First-principles data

Crystal & Space group & Theory & max. atomic spin moment ms [μ_B] \\
\hline
FeC6N6H8O2 & C2/m & vdW-DF2 & 3.613 \\